Simulation summary

RbTlIn2Se4 in I422, temperature: 300
functional: r2SCAN+rVV10
lattice thermal conductivity in its best direction at 300 K by the Boltzmann equation in r2SCAN: 1.12 W/(m K)
mean lattice thermal conductivity with one isotope of each element at 300 K by the Boltzmann equation in r2SCAN: 0.58 W/(m K)
share of the heat-carrying phonons' scattering that is by four-phonon collisions at 300 K by the Boltzmann equation in r2SCAN: 32.0 %
free path beyond which half of the heat is carried at 300 K by the Boltzmann equation in r2SCAN: 2.4 nm
lattice thermal conductivity along a at 300 K by the Boltzmann equation in r2SCAN: 0.31 W/(m K)
lattice thermal conductivity along b at 300 K by the Boltzmann equation in r2SCAN: 0.31 W/(m K)

MgAgB in P-3m1
functional: DFT (r2SCAN)
density: 5.70 g/cm³
energy above competing phases: 73 meV/atom
cohesive energy: 3.70 eV/atom
states at Fermi level: 0.22 per eV per atom

BaPo in P63/mmc
functional: r2SCAN+rVV10
formation energy: -1.83 eV/atom

Mn3B4 in Immm
functional: DFT (r2SCAN)
bulk modulus: 244 GPa